Calculated properties

Task: estimate the r2SCAN result for KBiS2 [R-3m].
Answer: formation energy from the elements -0.93 eV/atom

Task: estimate the r2SCAN (on a learned potential's structures, which DFT didn't relax again where its forces were small, with any size correction from that potential's own relaxations) result for LiTa3O8 [C2/c] (remark: here with no correction for the supercell's size).
Answer: oxygen vacancy migration energy for three-dimensional diffusion 1.63 eV